Computed values

r2SCAN meta-GGA predicts that FeTe (P4_2/mmc) has a current spin polarization along the optimal direction of 10 %, a largest altermagnetic band splitting of 0.83 eV, a mean altermagnetic band splitting of 0.260 eV and an energy gain of the most stable altermagnetic configuration over the lowest non-altermagnetic one of 72.0 meV per magnetic atom.
DFT (PBE) predicts that PdPtSi (P-62m) has a modulus of rigidity of 49.7 GPa and a Young's modulus E of 137 GPa.
r2SCAN meta-GGA predicts that ScZr2CS2 (R-3m) has a V/N of 16 Å³ per atom.
r²SCAN+U gives LiV(PO4)F2 (P-1) (remark: the magnetic order is undecided) a largest atomic magnetic moment of 0.80 μ_B, a saturation magnetisation μ_0M_s of 0.09 T and an energy by which FM order is favored over the best competing order of 0.0 meV per magnetic atom.
r2SCAN meta-GGA predicts that Li3LuF6 (P-31c) has a V/N of 12 Å³ per atom.
r²SCAN+rVV10 gives RaGa2Te4 (I-4) a crystallographic density Dx of 5.49 g/cm³, a formation energy ΔEcp relative to the most competing phases of 64 meV/atom and an energy of cohesion of 3.38 eV per atom.
DFT (PBE) gives BiCrTeO6 (P-31c) a ΔHf of -1.4 eV per atom.
r²SCAN+rVV10 predicts that LuZnScTe4 (C2/m) has a calculated band gap of 0.6 eV.
r²SCAN+U gives Co2(PO4)(P2O7) (Amm2) (remark: the magnetic order is undecided) a net magnetic moment μ of 0.0 μB/atom.
r2SCAN meta-GGA predicts that Mn2GaO4 (Cm) has a V/N of 11 Å³ per atom.
HSE06 hybrid DFT predicts that Li3CuS2 (R3m) has a calculated band gap of 3.1 eV.
r²SCAN+rVV10 predicts that RbYCdTe3 (Cmcm) has a V/N of 35 Å³ per atom.
r2SCAN meta-GGA gives AlAsO3 (R-3) (orbitals: Al As O) an energy per unit area required to peel a layer from the bulk of 3.1 meV Å⁻², a proportion of aluminum s states at the top of the valence band of a free-standing single layer of 0.0 %, an Al p-projected share of the highest occupied states of the isolated monolayer of 0.0 %, a proportion of arsenic s states at the top of the valence band of a free-standing single layer of 14 %, an As p-projected share of the highest occupied states of the isolated monolayer of 19 % and a proportion of oxygen s states at the top of the valence band of a free-standing single layer of 0.0 %.
optB86b-vdW predicts that TlLaF6 (P4/mmm) has a ΔHf of -2.9 eV per atom.
r²SCAN+U predicts that Cr2WO6 (P312) has a net magnetic moment μ of 0.7 μB/atom.
r²SCAN+U predicts that Cs5Co2O6(O2) (C2/m) has a ΔHf of -1.3 eV per atom.